Simulation summary

* AlO₃Sc (space group Pmc2₁, No. 26): evGW@r2SCAN computed E_g 7.2 eV
* BaCaO₄Sn (space group Cmcm, No. 63): SCAN0 computed E_g 5.5 eV
* O₅PTa (space group P4/nmm, No. 129): optB88-vdW computed E_g 3.7 eV
* CsNa2Bi (space group Pmmn), -0.5% uniaxial strain along [010]: HSE12s computed E_g 0.4 eV
* Ta2ZrWC3 (space group R3m): HSE06 hybrid DFT computed E_g 0.0 eV
* Al₃As₆BGaIn (space group Cm, No. 8): GW (G0W0 from HSE06) computed E_g 1.2 eV
* C11b Cr2Al (space group I4/mmm), +2% uniaxial strain along [100], other dimensions held: HSE06 hybrid DFT computed E_g 0.0 eV
* MnPtNi2 (space group P4/mmm): HSE06 hybrid DFT computed E_g 0.0 eV